Calculated properties

- Ca2 Sc1 Se4 Sr1 (P2/m, #10): r²SCAN+rVV10 calculated Eg 0.0 eV